Relaxed structures from a DFT study of Pt on Si's site next to Te on Si's site in Si (Fd-3m)

They can include metastable forms and reference structures, such as a clean host or a free molecule. Learned potentials proposed many of the starting structures, and made any amorphous part.

A periodic cell (PtSi254Te, charge +2), relaxed in r2SCAN:
256
Lattice="-10.8885 10.8885 10.8885 10.8885 -10.8885 10.8885 10.8885 10.8885 -10.8885" pbc="T T T"
Si 10.888 10.886 -10.883
Si 9.525 9.526 -9.525
Si 8.167 10.886 -8.163
Si 6.804 9.528 -6.804
Si 12.243 9.525 -6.808
Si 6.809 14.963 -6.802
Si 13.604 8.163 -5.453
Si 8.16 8.163 -5.446
Si 5.451 10.887 -5.436
Si 10.887 10.886 -5.445
Si 5.452 16.321 -5.43
Si 4.083 4.11 -4.056
Si 6.803 6.805 -4.084
Si 12.246 6.801 -4.092
Si 4.084 9.53 -4.081
Si 9.521 9.529 -4.088
Si 6.814 12.249 -4.071
Si 4.081 14.967 -4.077
Si 13.599 5.392 -2.775
Si 5.435 2.722 -2.722
Si 8.16 5.441 -2.725
Si 2.717 5.461 -2.705
Si 5.442 8.166 -2.722
Si 10.873 8.158 -2.734
Si 2.725 10.892 -2.723
Si 8.179 10.884 -2.704
Si 5.447 13.608 -2.716
Si 4.083 1.362 -1.355
Si 20.411 1.356 -1.351
Si 1.365 4.088 -1.351
Si 6.803 4.083 -1.361
Si 12.246 4.074 -1.365
Si 17.704 4.064 -1.371
Si 15.009 6.717 -1.449
Si 4.085 6.815 -1.352
Si 9.519 6.806 -1.36
Si 1.367 9.532 -1.36
Si 6.802 9.529 -1.36
Si 4.082 12.251 -1.36
Si 13.494 7.964 -0.202
Si 5.444 0.001 0.003
Si 16.328 0 0.005
Si 2.724 2.722 0.005
Si 8.16 2.72 -0.003
Si 13.604 2.713 -0.003
Si 19.055 2.712 0.008
Si 0.009 5.443 0.008
Si 5.442 5.444 0
Si 10.873 5.433 -0.008
Si 16.339 5.408 -0.007
Si 2.722 8.171 0.004
Si 8.158 8.166 0
Si 0.009 10.895 -0.003
Si 5.441 10.889 0
Si 2.723 13.619 -0.007
Si 0.002 16.338 -0.003
Si 4.083 -1.361 1.36
Si 9.525 -1.359 1.36
Si 14.971 -1.362 1.361
Si 1.371 1.351 1.361
Si 6.804 1.362 1.362
Si 12.243 1.358 1.359
Si 17.693 1.355 1.365
Si -1.329 4.051 1.357
Si 4.084 4.085 1.363
Si 9.521 4.078 1.363
Si 14.974 4.063 1.359
Si 1.367 6.806 1.365
Si 6.802 6.806 1.362
Si 12.228 6.784 1.384
Si -1.341 9.525 1.359
Si 4.084 9.527 1.361
Si 9.51 9.533 1.367
Si 1.364 12.255 1.359
Si 6.799 12.25 1.361
Si -1.356 14.978 1.363
Si 4.08 14.973 1.36
Si 1.36 17.695 1.362
Si 5.439 -2.718 2.722
Si 10.888 -2.717 2.719
Si 16.332 -2.72 2.723
Si 2.726 -0.004 2.722
Si 8.167 0.003 2.719
Si 13.615 0 2.718
Si 0.018 2.703 2.728
Si 5.451 2.73 2.721
Si 10.887 2.721 2.719
Si 16.336 2.713 2.729
Si -2.67 5.392 2.734
Si 2.725 5.444 2.725
Si 13.616 5.425 2.716
Si 8.179 5.462 2.717
Si 0.009 8.163 2.729
Si 5.441 8.166 2.723
Si 10.914 8.223 2.72
Si -2.703 10.882 2.716
Si 2.722 10.884 2.718
Si 8.155 10.897 2.731
Si 0 13.611 2.719
Si 5.439 13.611 2.719
Si 2.719 16.332 2.719
Si -0.009 19.048 2.721
Si 9.522 -4.073 4.078
Si 14.971 -4.077 4.084
Si 6.804 -1.357 4.077
Si 12.259 -1.361 4.073
Si -1.361 1.359 4.084
Si 4.085 1.367 4.08
Si 9.528 1.362 4.081
Si 14.974 1.358 4.089
Si 1.363 4.082 4.084
Si 6.814 4.096 4.083
Si 12.247 4.079 4.085
Si -1.352 6.801 4.086
Si 4.082 6.806 4.084
Si 9.545 6.828 4.088
Si 14.949 6.784 4.104
Si -4.062 9.55 4.104
Si 1.364 9.525 4.089
Si 6.799 9.527 4.084
Si 4.083 12.24 4.073
Si -1.358 12.252 4.085
Si 9.49 12.269 4.103
Si 1.36 14.971 4.081
Si 6.795 14.976 4.078
Si -1.374 17.685 4.083
Si 4.079 17.694 4.077
Si 16.324 -5.444 5.444
Si 8.167 -2.714 5.435
Si 13.613 -2.717 5.445
Si 5.447 0.006 5.435
Si 10.907 0.006 5.426
Si 2.724 2.723 5.443
Si 8.171 2.731 5.438
Si 13.613 2.721 5.445
Si 5.447 5.45 5.442
Si 10.893 5.453 5.439
Si 8.166 8.175 5.444
Si 0 10.886 5.445
Si 5.439 10.886 5.445
Si -2.731 13.605 5.439
Si 2.716 13.592 5.426
Si -0.009 16.328 5.438
Si 5.436 16.332 5.435
Si 10.873 -5.418 5.459
Si -2.717 2.716 5.453
Si 0.005 5.439 5.453
Si -2.711 8.158 5.459
Si 2.723 8.159 5.453
Si 10.836 10.932 5.496
Si 8.14 13.626 5.459
Si 9.523 -6.801 6.809
Si 6.815 -4.093 6.786
Si 12.254 -4.073 6.81
Si 4.085 -1.363 6.785
Si 9.559 -1.366 6.773
Si 1.359 1.363 6.801
Si 6.809 1.364 6.796
Si 12.251 1.362 6.804
Si -1.36 4.082 6.811
Si 4.081 4.089 6.8
Si 9.528 4.089 6.804
Si -4.085 6.806 6.814
Si 1.361 6.796 6.818
Si 6.805 6.808 6.805
Si 12.244 6.828 6.787
Si -6.811 9.533 6.822
Si -1.356 9.529 6.811
Si 4.08 9.526 6.807
Si 9.5 9.528 6.832
Si 1.36 12.247 6.804
Si 6.795 12.245 6.81
Si -4.107 12.255 6.787
Si 4.087 14.94 6.773
Si -1.367 14.97 6.804
Si 5.451 -2.729 8.13
Si 2.728 -0.006 8.147
Si 8.219 0.012 8.114
Si 10.873 -8.151 8.192
Si 8.165 -5.444 8.167
Si 10.898 -2.714 8.165
Si 0.005 2.717 8.175
Si 5.452 2.737 8.155
Si 10.894 2.731 8.161
Si -2.72 5.441 8.172
Si 2.727 5.431 8.184
Si 8.169 5.45 8.163
Si 13.615 5.462 8.153
Si -5.444 8.166 8.174
Si 0.002 8.163 8.172
Si 5.444 8.168 8.166
Si 10.889 8.175 8.166
Si -8.175 10.897 8.177
Si -2.74 10.884 8.153
Si 2.719 10.886 8.166
Si 8.149 10.893 8.183
Si -0.009 13.605 8.161
Si 5.436 13.601 8.165
Si 6.893 -1.399 9.439
Si 9.546 -4.093 9.517
Si 1.34 -1.339 9.506
Si 4.06 1.382 9.506
Si 9.536 1.364 9.523
Si -4.083 4.083 9.53
Si 6.804 4.091 9.529
Si 12.249 4.096 9.518
Si -6.807 6.806 9.53
Si -1.361 6.805 9.53
Si 4.082 6.808 9.529
Si 9.528 6.808 9.527
Si -9.529 9.527 9.534
Si -4.085 9.529 9.53
Si 1.36 9.528 9.528
Si 6.796 9.525 9.537
Si -1.374 12.249 9.518
Si 4.079 12.244 9.528
Si -1.343 1.366 9.55
Si 1.356 4.065 9.55
Si 5.646 0.117 10.686
Si 8.203 -2.729 10.882
Si 0.025 -0.003 10.946
Si -2.722 2.722 10.897
Si 2.724 2.696 10.946
Si 8.178 2.737 10.88
Si -5.445 5.444 10.89
Si 0 5.444 10.897
Si 5.444 5.452 10.888
Si -8.167 8.166 10.891
Si -2.722 8.166 10.89
Si 2.721 8.169 10.889
Si 8.166 8.168 10.889
Si -0.009 10.887 10.881
Te 4.222 -1.5 12.11
Si 6.893 -4.172 12.212
Si -1.388 4.11 12.25
Si -4.093 6.815 12.247
Si 1.36 6.811 12.249
Si 6.826 1.382 12.272
Si 4.077 4.1 12.255
Si 6.804 6.808 12.251
Si 1.321 1.401 12.382
Pt 2.719 0.002 13.613
Si 5.387 2.696 13.608
Si 8.148 5.431 13.606
Si -2.739 5.461 13.615
Si 2.713 5.455 13.619
Si 5.646 -2.924 13.727
Si -0.052 2.774 13.655
Si 1.32 -1.228 15.012
Si 3.95 1.401 15.012
Si 1.341 4.12 14.992
Si 6.782 4.065 14.977
Si 2.724 -2.665 16.307
Si 5.387 -0.003 16.307
Si 2.678 2.774 16.384
Si 1.341 1.381 17.731

A periodic cell (PtSi254Te, charge +1, net moment 1 μB), relaxed in r2SCAN:
256
Lattice="-10.8885 10.8885 10.8885 10.8885 -10.8885 10.8885 10.8885 10.8885 -10.8885" pbc="T T T"
Si 10.887 10.886 -10.887
Si 8.17 10.893 -8.17
Si 6.824 9.524 -6.8
Si 12.249 9.524 -6.803
Si 8.186 8.164 -5.445
Si 14.967 4.081 -4.082
Si 6.841 6.798 -4.078
Si 12.25 6.811 -4.09
Si 9.536 9.533 -4.082
Si 6.819 12.264 -4.077
Si 4.084 14.982 -4.085
Si 4.271 9.635 -3.908
Si 10.892 2.721 -2.721
Si 16.329 2.72 -2.72
Si 8.184 5.434 -2.713
Si 13.611 5.456 -2.732
Si 10.894 8.17 -2.723
Si 8.176 10.891 -2.72
Si 5.443 13.619 -2.726
Si 2.754 5.362 -2.647
Si 5.526 8.134 -2.647
Si 9.523 1.364 -1.364
Si 14.965 1.363 -1.355
Si 6.806 4.082 -1.361
Si 12.249 4.103 -1.377
Si 17.689 4.082 -1.359
Si 9.537 6.812 -1.36
Si 1.366 9.522 -1.356
Si 4.087 12.26 -1.36
Si 4.079 17.694 -1.363
Si 1.351 4.035 -1.316
Si 4.088 6.799 -1.335
Si 6.853 9.536 -1.316
Si 10.878 0.01 0.001
Si 16.311 0.004 0.026
Si 2.725 2.693 0.028
Si 8.164 2.724 0
Si 13.609 2.753 -0.024
Si -0.001 5.444 0.002
Si 5.452 5.436 0.014
Si 10.892 5.453 -0.004
Si 2.722 8.165 0.011
Si 8.195 8.163 0.028
Si 5.444 10.889 0.002
Si 2.718 13.613 -0.002
Si 5.439 16.332 -0.002
Si 2.719 19.053 -0.001
Si 12.234 1.415 1.326
Si 14.912 -1.337 1.407
Si 1.356 1.345 1.378
Si 6.781 1.373 1.351
Si 17.692 1.365 1.364
Si -1.365 4.084 1.363
Si 4.076 4.083 1.369
Si 9.515 4.106 1.351
Si 14.971 4.09 1.358
Si 1.356 6.804 1.365
Si 6.805 6.812 1.369
Si 12.252 6.81 1.362
Si 4.084 9.531 1.365
Si 9.543 9.532 1.378
Si 1.361 12.247 1.357
Si 6.804 12.253 1.363
Si 4.08 14.971 1.36
Si 1.361 17.685 1.352
Si -1.361 20.412 1.361
Si 16.349 -2.695 2.702
Si 10.785 -2.643 2.738
Si 2.722 -0.008 2.731
Si 8.134 0.014 2.702
Si 13.534 0.102 2.735
Si 0 2.724 2.724
Si 5.434 2.728 2.726
Si 16.349 2.743 2.718
Si 10.874 2.753 2.702
Si 2.718 5.447 2.726
Si 13.613 5.45 2.72
Si -2.716 5.454 2.722
Si 8.16 5.453 2.726
Si 0 8.17 2.723
Si 5.441 8.17 2.726
Si 10.895 8.166 2.731
Si -2.72 10.886 2.719
Si 2.718 10.888 2.723
Si 8.164 10.888 2.724
Si 0.002 13.607 2.719
Si 5.434 13.604 2.722
Si -2.714 16.327 2.717
Si 2.719 16.33 2.72
Si 0.003 19.051 2.717
Pt 12.246 -1.357 4
Si 9.489 1.398 4.041
Si 6.795 -1.356 4.075
Si -1.359 1.364 4.085
Si 4.078 1.363 4.087
Si 14.971 1.391 4.068
Si -4.073 4.098 4.085
Si 1.359 4.085 4.087
Si 6.791 4.097 4.081
Si 12.244 4.092 4.075
Si -1.358 6.81 4.085
Si 4.078 6.809 4.085
Si 9.524 6.809 4.087
Si -4.08 9.525 4.081
Si 1.366 9.522 4.085
Si 6.803 9.529 4.087
Si -1.342 12.23 4.079
Si 4.078 12.245 4.085
Si 9.524 12.247 4.085
Si -4.032 14.92 4.073
Si 1.362 14.967 4.081
Si 6.79 14.961 4.085
Si -1.352 17.687 4.077
Si 4.079 17.691 4.081
Si 10.88 0.004 5.277
Si 2.722 -2.721 5.442
Si 8.146 -2.729 5.436
Si 0.003 0.006 5.445
Si 5.439 0 5.442
Si 16.357 0.031 5.416
Si -2.713 2.733 5.442
Si 2.72 2.727 5.448
Si 8.148 2.739 5.437
Si 13.616 2.74 5.435
Si 0.002 5.449 5.447
Si 10.887 5.448 5.442
Si -5.44 5.451 5.443
Si 5.436 5.452 5.448
Si -2.72 8.168 5.445
Si 2.722 8.166 5.449
Si 8.161 8.167 5.448
Si 13.609 8.165 5.442
Si -5.442 10.883 5.442
Si 0.01 10.878 5.448
Si 5.439 10.886 5.447
Si 10.882 10.884 5.445
Si -2.69 13.578 5.45
Si 2.72 13.608 5.445
Si 8.155 13.601 5.442
Si 0.005 16.33 5.442
Si 5.436 16.328 5.443
Te 13.719 -2.831 5.542
Si -5.36 16.247 5.478
Si 9.558 -1.358 6.725
Si 12.246 1.327 6.723
Si 6.793 -4.085 6.804
Si 4.08 -1.359 6.803
Si 1.362 1.37 6.812
Si 6.808 1.36 6.795
Si -1.357 4.09 6.81
Si 4.081 4.087 6.81
Si 9.528 4.079 6.795
Si -4.082 6.809 6.807
Si 1.361 6.807 6.811
Si 6.801 6.806 6.81
Si 12.247 6.807 6.803
Si -1.359 9.525 6.808
Si 4.08 9.527 6.811
Si 9.518 9.526 6.812
Si -4.078 12.238 6.803
Si 1.363 12.247 6.808
Si 6.798 12.245 6.81
Si -6.799 14.936 6.81
Si -1.35 14.965 6.803
Si 12.141 -4.271 6.981
Si 8.189 -0.005 8.132
Si 10.893 2.697 8.13
Si 8.157 -5.444 8.163
Si 5.44 -2.721 8.164
Si 10.865 -2.698 8.171
Si 2.721 0.002 8.165
Si 13.586 0.022 8.171
Si 0.002 2.735 8.177
Si 5.447 2.72 8.162
Si -2.721 5.447 8.169
Si 2.721 5.449 8.175
Si 8.167 5.441 8.162
Si 13.609 5.447 8.164
Si -5.456 8.165 8.156
Si 0 8.167 8.172
Si 5.439 8.167 8.175
Si 10.886 8.166 8.165
Si -2.722 10.884 8.168
Si 2.721 10.888 8.172
Si 8.154 10.886 8.176
Si -5.435 13.592 8.176
Si 4.082 -4.08 9.526
Si 9.516 -4.088 9.529
Si 1.364 -1.358 9.528
Si 6.819 -1.362 9.505
Si -1.356 1.366 9.531
Si 4.086 1.36 9.522
Si 9.533 1.354 9.507
Si -4.083 4.087 9.529
Si 1.36 4.101 9.545
Si 6.806 4.081 9.523
Si 12.25 4.068 9.504
Si -1.364 6.811 9.534
Si 4.073 6.815 9.541
Si 9.528 6.801 9.522
Si -4.104 9.528 9.511
Si 1.352 9.536 9.534
Si 6.788 9.527 9.544
Si 12.246 9.524 9.528
Si -6.813 12.24 9.529
Si 9.522 12.244 9.531
Si 8.165 -8.166 10.888
Si 5.444 -5.439 10.887
Si 2.723 -2.72 10.888
Si 8.163 -2.718 10.887
Si 0.002 0.001 10.89
Si 5.454 -0.002 10.874
Si 10.886 0.001 10.883
Si -2.723 2.723 10.888
Si 2.721 2.718 10.883
Si 8.17 2.717 10.876
Si 5.442 5.446 10.884
Si 10.89 5.433 10.874
Si -0.005 5.467 10.916
Si -2.754 8.167 10.865
Si 2.708 8.18 10.906
Si 8.17 8.167 10.883
Si -5.454 10.884 10.885
Si 6.805 -4.081 12.248
Si 4.091 -1.362 12.241
Si 9.529 -1.362 12.245
Si 1.364 1.36 12.249
Si 6.811 1.356 12.239
Si 4.088 4.075 12.239
Si 9.532 4.076 12.239
Si -4.09 6.805 12.247
Si 6.813 6.8 12.239
Si -6.811 9.524 12.25
Si -1.416 9.543 12.215
Si -1.365 4.085 12.253
Si 1.336 6.867 12.298
Si 5.446 -2.72 13.609
Si 2.725 -0.004 13.605
Si -0.005 2.718 13.607
Si 5.449 2.713 13.606
Si -2.744 5.427 13.607
Si 2.695 5.428 13.59
Si -5.451 8.163 13.609
Si 4.275 6.613 14.862
Si 4.085 -4.08 14.97
Si 1.364 -1.361 14.974
Si 4.089 1.352 14.966
Si 1.364 4.064 14.977
Si -1.392 6.806 14.957
Si 2.724 2.702 16.332
Si -0.032 5.42 16.305
Si 4.077 -1.362 17.687
Si 1.355 1.352 17.695
Si -1.377 4.069 17.7
Si 2.718 -0.006 19.053
Si -0.004 2.712 19.056

A periodic cell (PtSi254Te), relaxed in r2SCAN:
256
Lattice="-10.8885 10.8885 10.8885 10.8885 -10.8885 10.8885 10.8885 10.8885 -10.8885" pbc="T T T"
Si 10.878 10.884 -10.878
Si 10.868 8.166 -8.157
Si 9.492 6.826 -6.785
Si 12.236 9.526 -6.801
Si 9.516 12.255 -6.801
Si 5.463 5.434 -5.412
Si 10.868 5.454 -5.444
Si 8.112 8.188 -5.422
Si 13.602 8.166 -5.444
Si 10.871 10.886 -5.441
Si 9.507 4.099 -4.078
Si 14.967 4.088 -4.083
Si 12.236 6.81 -4.084
Si 9.501 9.536 -4.075
Pt 4.305 9.56 -4.052
Si 6.818 12.303 -4.103
Si 4.091 14.979 -4.082
Si 6.736 6.868 -4.029
Si 2.927 10.858 -2.75
Si 5.448 2.717 -2.716
Si 10.878 2.733 -2.726
Si 16.332 2.728 -2.724
Si 2.75 5.415 -2.683
Si 8.135 5.466 -2.719
Si 13.604 5.453 -2.728
Si 10.871 8.169 -2.724
Si 8.121 10.887 -2.724
Si 5.464 13.634 -2.716
Si 2.725 16.334 -2.722
Si 5.37 8.177 -2.553
Si 4.083 1.358 -1.356
Si 14.971 1.366 -1.364
Si 6.805 4.079 -1.35
Si 12.243 4.091 -1.368
Si 9.516 6.81 -1.355
Si 1.465 9.537 -1.402
Si 12.238 9.526 -1.366
Si 9.504 12.239 -1.371
Si 1.373 14.965 -1.362
Si 1.355 20.415 -1.353
Si 1.355 4.065 -1.345
Si 4.104 6.739 -1.27
Si 6.817 9.508 -1.308
Si 4.12 12.273 -1.337
Si 5.443 -0.002 0.006
Si 16.336 0.006 -0.005
Si 2.724 2.709 0.015
Si 8.169 2.717 0.003
Si 13.612 2.737 -0.013
Si 0.005 5.444 0.009
Si 10.884 5.448 -0.003
Si 2.732 8.148 0.021
Si 8.189 8.169 0.036
Si 0.047 10.875 -0.03
Si 5.464 10.895 0.024
Si 10.875 10.885 -0.006
Si 2.736 13.62 0.01
Si 8.16 13.61 0
Si 0.005 16.327 -0.002
Si 2.716 19.055 0.008
Si 5.45 5.384 0.064
Si 12.244 1.376 1.343
Si 14.971 4.127 1.322
Si -1.334 9.531 1.345
Si 4.078 -1.361 1.366
Si 20.397 -1.356 1.376
Si 1.355 1.354 1.369
Si 6.806 1.359 1.367
Si 17.693 1.372 1.356
Si 4.083 4.044 1.405
Si -1.362 4.084 1.363
Si 9.526 4.085 1.362
Si 1.363 6.803 1.377
Si 6.811 6.798 1.374
Si 12.246 6.812 1.358
Si 4.091 9.528 1.369
Si 9.544 9.525 1.385
Si 1.373 12.249 1.355
Si 6.81 12.256 1.38
Si -1.358 14.972 1.361
Si 4.083 14.983 1.373
Si 1.35 17.696 1.369
Si 5.442 -2.719 2.727
Si 16.352 -2.69 2.711
Si 2.716 -0.006 2.731
Si 8.17 -0.001 2.726
Si 13.638 0.039 2.693
Si 19.024 0.004 2.743
Si -0.005 2.719 2.726
Si 10.894 2.731 2.722
Si 16.339 2.786 2.662
Si 2.723 5.435 2.734
Si 8.169 5.441 2.733
Si -2.719 5.455 2.719
Si 13.611 5.456 2.713
Si 0.002 8.168 2.728
Si 5.446 8.162 2.728
Si 10.9 8.167 2.737
Si -2.707 10.886 2.711
Si 2.725 10.888 2.724
Si 8.169 10.885 2.73
Si 0.005 13.608 2.717
Si 5.441 13.616 2.73
Si -2.722 16.336 2.725
Si 2.717 16.34 2.73
Si 5.446 2.695 2.753
Si 12.109 -1.269 3.92
Si 14.993 1.452 4.017
Si 4.079 -4.079 4.088
Si 6.805 -1.359 4.085
Si 17.625 -1.306 4.145
Si 4.079 1.344 4.101
Si 9.534 1.367 4.084
Si -4.078 4.096 4.076
Si 1.358 4.08 4.09
Si 6.809 4.077 4.091
Si 12.251 4.098 4.081
Si -1.359 6.811 4.084
Si 4.086 6.801 4.088
Si 9.529 6.806 4.089
Si -4.075 9.528 4.074
Si 1.364 9.531 4.085
Si 6.803 9.525 4.088
Si 9.525 12.24 4.089
Si -1.357 12.25 4.079
Si 4.078 12.254 4.087
Si -4.078 14.967 4.083
Si 1.35 14.98 4.085
Si 6.799 14.973 4.089
Si 5.442 -5.439 5.447
Te 13.594 -2.766 5.401
Si 8.165 -2.721 5.445
Si 2.717 2.715 5.45
Si 13.621 2.742 5.426
Si -2.699 2.759 5.447
Si 5.446 5.439 5.448
Si 10.891 5.449 5.446
Si 0.012 5.459 5.445
Si -2.723 8.169 5.444
Si 2.727 8.169 5.444
Si 8.166 8.165 5.447
Si -5.44 10.885 5.439
Si 0.001 10.891 5.444
Si 5.436 10.885 5.443
Si 10.89 10.883 5.448
Si -2.718 13.608 5.445
Si 2.716 13.618 5.444
Si 8.144 13.587 5.442
Si 5.446 -0.006 5.455
Si 10.901 0.023 5.469
Si 16.261 0.169 5.453
Si 8.174 2.722 5.451
Si 6.805 -4.081 6.807
Si 4.079 -1.366 6.801
Si 9.536 -1.365 6.801
Si 12.355 1.319 6.815
Si 1.35 1.356 6.804
Si 6.814 1.357 6.807
Si -1.344 4.107 6.803
Si 4.084 4.076 6.805
Si 9.555 4.066 6.809
Si -4.085 6.809 6.803
Si 1.37 6.813 6.804
Si 6.814 6.796 6.806
Si 12.253 6.807 6.809
Si -6.806 9.527 6.804
Si -1.362 9.531 6.802
Si 4.083 9.526 6.806
Si 9.526 9.524 6.809
Si -4.084 12.249 6.802
Si 6.791 12.237 6.809
Si 1.355 12.258 6.805
Si 12.108 -4.247 6.897
Si 8.17 -5.441 8.165
Si 5.446 -2.712 8.16
Si 10.901 -2.698 8.19
Si 2.714 -0.01 8.157
Si 8.181 0.001 8.168
Si -0.014 2.716 8.163
Si 5.449 2.717 8.165
Si 10.936 2.691 8.153
Si 2.721 5.438 8.162
Si 8.182 5.432 8.164
Si -2.72 5.452 8.163
Si -5.453 8.165 8.163
Si 0.001 8.17 8.161
Si 5.448 8.161 8.163
Si 10.89 8.166 8.169
Si -8.166 10.884 8.173
Si -2.725 10.889 8.163
Si 2.722 10.895 8.162
Si 8.164 10.885 8.167
Si 6.806 -6.799 9.525
Si 4.079 -4.065 9.51
Si 9.534 -4.083 9.534
Si 6.814 -1.359 9.523
Si 4.086 1.342 9.509
Si 9.559 1.353 9.52
Si -4.079 4.101 9.534
Si 1.356 4.072 9.516
Si 6.818 4.076 9.524
Si -6.811 6.809 9.532
Si -1.363 6.811 9.518
Si 4.087 6.796 9.519
Si 9.532 6.801 9.528
Si -4.098 9.531 9.515
Si 1.361 9.531 9.519
Si 6.804 9.524 9.527
Si 9.525 12.244 9.53
Si -1.364 12.252 9.522
Si 8.169 -8.164 10.884
Si 5.446 -5.414 10.861
Si 2.717 -2.717 10.882
Si 8.174 -2.715 10.889
Si 5.449 -0.001 10.884
Si 2.716 2.692 10.859
Si 8.185 2.715 10.881
Si -0.01 5.434 10.871
Si 5.45 5.439 10.881
Si -5.447 5.452 10.894
Si -2.745 8.164 10.865
Si 2.724 8.164 10.87
Si 8.17 8.167 10.886
Si -0.001 10.891 10.877
Si 6.809 -4.075 12.243
Si 4.084 -1.362 12.243
Si 1.356 1.349 12.238
Si 6.818 1.357 12.242
Si 4.092 4.036 12.203
Si -1.364 4.079 12.246
Si 1.358 6.797 12.216
Si 6.81 6.805 12.245
Si -1.395 9.533 12.209
Si 4.078 9.527 12.232
Si -4.09 6.811 12.251
Si 2.691 5.368 13.535
Si -0.058 8.139 13.541
Si 5.446 -2.719 13.606
Si 2.721 -0.005 13.604
Si -0.01 2.705 13.6
Si 5.45 2.715 13.606
Si -2.732 5.438 13.604
Si 4.179 6.633 14.799
Si 4.086 -4.079 14.968
Si 1.37 -1.363 14.979
Si 4.087 1.352 14.963
Si 1.358 4.049 14.964
Si -1.378 6.8 14.967
Si 5.446 -5.439 16.328
Si 2.727 -2.723 16.335
Si 2.724 2.703 16.331
Si -0.058 5.375 16.305
Si 1.361 1.352 17.698
Si -1.395 4.043 17.7
Si 4.078 4.066 17.693
Si -0.001 2.71 19.058
